InSbO2F4 in C2/m was studied in r2SCAN+rVV10, where its volume per atom equals 14.0 Å³ per atom.